DFT results

| compound | system | theory | remark | electric field in the film perpendicular to the interfaces (positive in the polarisation direction) [MV/cm] |
|---|---|---|---|---|
| short-circuited TiN(111)/Pca2_1-Hf₀.₅Zr₀.₅O₂(001)/TiN(111) heterostructure with each electrode terminated by its Ti plane | 8 cation planes thick, ordered alloy, at +1% biaxial strain, rock-salt TiN strained to fit the film, abrupt single-domain model, polarization counted from cubic fluorite | LDA on r2SCAN+rVV10 geometries | not checked against measurements | -0.2 |
| shorted FeCAP made of (001)-oriented Pca21 HfO₂ and W(110) electrodes | film thickness 10 cation planes, BCC W electrodes strained to the film, sharp interfaces, single domain, cubic fluorite reference for P | TASK on r2SCAN+rVV10 geometries | not checked against measurements | 2.3 |
| shorted FeCAP made of (001)-oriented Pca21 HfO₂ and Mo(110) electrodes | 8 cation planes thick, bcc Mo strained to fit the film, abrupt single-domain model, polarization counted from cubic fluorite, with 1/2 O removed and 1/2 N added for each outermost cation at its top interface, polarized away from the top interface | LDA on r2SCAN+rVV10 geometries | not checked against measurements | 1.5 |
| a shorted capacitor of polar (Pca21) ZrO2 (001) between Mo(110) electrodes | 8 cation planes thick, bcc Mo strained to fit the film, abrupt single-domain model, polarization counted from cubic fluorite, with 1/2 O added and 1/2 H added for each outermost cation at its top interface, polarized away from the top interface | r2SCAN+rVV10 | not checked against measurements | 0.7 |
| short-circuited metal-insulator-metal stack (metal: Mo(110), insulator: wurtzite Al₀.₆₇Sc₀.₃₃N(0001)) | 8 cation planes thick, ordered alloy with zigzag chains of the rarer cation, bcc Mo strained to fit the film, abrupt single-domain model, with W in place of the metal of the electrode's first plane at its top interface, polarized toward the top interface | PBEsol on r2SCAN+rVV10 geometries | not checked against measurements | 2.2 |